DFT results

At the HSE06 level, Sr5CaSeTe5 (Cm, no. 8) shows a mean distance from Sr to its 6 nearest neighbours of 3.303 Å and a mean distance from Ca to its 6 nearest neighbours of 3.233 Å.

According to PBEsol, Ga substituting for Zn in CuZnAs (F-43m) (1 in 8) has a density of states within about 0.4 eV of the Fermi level of 0.250 states/eV per atom.

According to PET-OMat-S (machine-learned potential), TiNb2Co4Ag (C2/m) has a volume of 13.9 Å³/atom.

According to MS0, BaCaFe2O6 (P4/mmm, no. 123) has a density of states within about 0.4 eV of the Fermi level of 0.206 states/eV per atom, a spin polarisation near the Fermi level of -16.61 % and a largest spin moment on one atom of 3.172 μB.

At the r²SCAN level, neutral Kr_i in K7TaAs4 (Pmn2_1, no. 31) (supercell size: 24 atoms, reference: pure elements) shows a defect formation energy of 1.25 eV.

At the r²SCAN level, a neutral Mg-on-Ba antisite in Ba2Mg3Al (R-3m) (24-atom cell) shows a density of states within about 0.4 eV of the Fermi level of 0.703 states/eV per atom.

According to PBEsol, Rh8Pd (I4/mmm, no. 139) has an energy of formation of 0.03 eV/atom.

At the PBEsol level, Se substituting for As in Sc2PAs (P4/mmm) (1 in 8) shows a density of states within about 0.4 eV of the Fermi level of 0.164 states/eV per atom.

At the LDA level, neutral V_As (next to 1 Al and 3 Ga) in Ga2AlAs3 (P2_1, no. 4) (supercell of 72 atoms) shows a calculated widest gap near the Fermi level of 0.294 eV and a calculated gap between filled and empty levels of 0.000 eV.

At the r²SCAN level, neutral V_Ir (site 1 of 2) in Ti6Ir7Al16 (Fm-3m, no. 225) (supercell size: 29 atoms, reference: pure elements) shows a defect formation energy of 3.12 eV.

At the r²SCAN level, Mo2Mn3Fe (R-3m, no. 166) (remark: doubtful) shows a volume of 12.4 Å³/atom.

At the r2SCAN+D3(BJ) level, Te substituting for S in NbMoSSe3 (Pmm2) (1 in 4) shows a lattice constant a of 3.378 Å, a lattice constant b of 12.87 Å, a lattice constant c of 5.845 Å, a mean distance from the doped site to its 3 nearest neighbours of 2.759 Å and a change in volume per atom of 2.817 %.

At the PBEsol level, neutral Ga_i in BaGa (R-3m, no. 166) (Ba-rich limit, 28-atom supercell) (remark: doubtful) shows a defect formation energy of 1.10 eV.

At the rVV10 level, a two-dimensional crystal of AuCoF6 (P-1, no. 2) (thickness 1 layer) shows a cleavage energy of 0.38 J/m2.

According to MACE-MPA-0 (machine-learned potential), Ca2Co4Ge3P (P4mm) has a bulk modulus of 104 GPa.

At the r²SCAN level, the Nb3V5(010) surface (Cmmm, no. 65) (slab thickness = 11.1 Å) shows a density of states within about 0.2 eV of the Fermi level of 1.430 states/eV per atom.

At the HSE06 level, the RhCo5Ni2(100) surface (Pmmn, no. 59) (slab thickness = 6.0 Å) (remark: doubtful: it includes the strain energy of another functional's geometry) shows a surface energy of 1.55 J/m2.

According to PBEsol, Au substituting for Co (site 4 of 4) in Nb2Co8NiAl (P3m1) (1 in 24) has a lattice constant a of 4.679 Å, a lattice constant c of 7.533 Å, a mean distance from the doped site to its 12 nearest neighbours of 2.646 Å and a change in volume per atom of 2.402 %.

According to r2SCAN+SOC, Ca2Rh3AlSi4 (P-4m2, no. 115) has a density of states within about 0.4 eV of the Fermi level of 0.479 states/eV per atom.

According to r²SCAN, Se_Po in strontium polonide (Fm-3m, no. 225) (1 of 16 replaced) has a lattice constant a of 6.823 Å, a mean distance from the doped site to its 6 nearest neighbours of 3.280 Å and a change in volume per atom of -1.497 %.

According to PBEsol, the yttrium(III) telluride(001) surface (Fddd, no. 70) (slab thickness = 6.4 Å) has an ionization energy of 4.70 eV.

At the HSE06 level, the MnFe4Ni(010) surface (Amm2, no. 38) (slab thickness = 7.1 Å) shows a net moment of 2.82 μB/atom.

According to r²SCAN, ZrTiNi4Si12 (C2/m, no. 12) has a density of states within about 0.4 eV of the Fermi level of 0.395 states/eV per atom and an energy of mixing from TiNi2Si6 and ZrNi2Si6 in the Immm structure of 9.227 meV/atom.

At the PBEsol level, CaRhAsF (P4/nmm, no. 129) shows a lowest optical phonon at the zone centre (negative if imaginary) of 94.01 cm⁻¹.